Computed values

InGa$_{5}$TeSe$_{5}$, point defect In$_\text{Ga}^{0}$ (site 1 of 5) in a sheet, cell size N$_{atoms}$ = 36 by r²SCAN => theoretical largest energy gap near the Fermi level 1.943 eV, theoretical energy separation between the highest filled and lowest empty states 1.943 eV
V2IrC (space group P63/mmc), (11-20) surface, 5.6 Å film by vdW-DF-C09 => E$_{vac}$ − E$_{F}$ 4.05 eV
In$_{2}$ZrF$_{6}$ (space group C2/m, #12) by PBEsol (remark: doubtful: it relaxed to a cell whose proportions differ from the given one's by over 8%) => CBM effective mass 2.53 mₑ
Ca$_{3}$InN$_{3}$(0001) (space group P6$_{3}$/m, #176), film 5.0 angstroms in thickness by HSE06 => theoretical electronic band gap 1.93 eV
TaTi$_{2}$WMo$_{2}$ (space group P4/mmm, #123) by HSE06 => near-Fermi-level density of states (DOS, window half-width ≈ 0.4 eV) 1.106 states/eV per atom, alloy formation enthalpy from the P4/mmm parent compounds TaW$_{3}$Mo$_{2}$ and TaTi$_{3}$Mo$_{2}$ 79.18 meV/atom
Hf$_{4}$C$_{2}$SbAs(11$\bar{2}$0) (space group P$\bar{6}$m2, #187), film 6.7 angstroms in thickness by r²SCAN => near-Fermi-level density of states (DOS, window half-width ≈ 0.2 eV) 0.505 states/eV per atom
HfTa2Nb3N6 (space group P-6m2), C substituting for N (next to 6 Nb), 1 in 24 by MACE-MPA-0 (machine-learned potential) => substitutional energy 1.83 eV
W3MoS2Se6 (space group P-6m2), N substituting for S, 1 in 6 by r2SCAN+D3(BJ) => lattice parameter a 3.256 angstrom, c 25.69 angstrom, average distance from the dopant site to its 3 nearest neighbors 2.010 angstrom, change in average atomic volume -0.950 %
CuAl2-type Ta2Ni (space group I4/mcm), Fe substituting for Ni, 1 in 8 by LDA (remark: doubtful: it includes the strain energy of another functional's geometry) => substitutional energy 0.03 eV
Sr$_{2}$ZrMnO$_{6}$ (space group Fm$\bar{3}$m, #225), point defect S$_\text{O}$, sublattice concentration 1/24 by PBEsol (remark: not the ground state) => total spin magnetic moment of the cell 12 Bohr magnetons, largest atomic spin magnetic moment 2.459 Bohr magnetons
ScIr$_{2}$In (space group P4/mmm, #123), point defect V$_\text{Sc}^{0}$, cell size N$_{atoms}$ = 32 by HISS => near-Fermi-level density of states (DOS, window half-width ≈ 0.4 eV) 0.281 states/eV per atom
ScSe$_{2}$(001) (space group C2/m, #12), film 15.7 angstroms in thickness by r2SCAN+rVV10 => surface energy per unit area 0.53 J/m²